Al8 As7 Sb1 (F$\bar{4}$3m), Bi incorporated on the Sb sublattice, chemically ordered alloy by DD-RSH-CAM (remark: this charge state isn't settled) -> distance from the Bi atom to its nearest neighbour, Al (charge +1) 2.64 Å, displacement of the Bi atom from the lattice site (charge +1) 0.04 Å